Calculated properties

rev-vdW-DF2 run on Si(001)-(2×1) surface terminated with hydrogen except at the reaction site, band of the symmetric stretch of H bonded to B and Si (mixed with the antisymmetric stretch of H bonded to B and Si; one mode per cell) at the reacting site after the step B2H6(g) → BH3* + BH3(g) (at the two atoms of one dimer (bare Si and bare Si)), 2.4 nm² cell (remark: not checked against measurements; the product may have lower forms) finished: integrated IR absorption intensity per cell, polarised along the surface normal = 5.7 km/mol
r2SCAN+rVV10 run on amorphous SiO2 with 4.1 OH per nm², band of the antisymmetric Si-O stretch of O bonded to two Si (mixed with the rock of CH3 bonded to N; one mode per cell) at the reacting site after the step O-H* + SiMe3(NMe2) → O-SiMe2(NMe2)* + CH4, 1.5 nm² cell (remark: not checked against measurements; one small patch, and a learned potential made the glass; noisy force constants; the product may have lower forms) finished: integrated IR absorption intensity per cell, polarised along the surface normal = 210 km/mol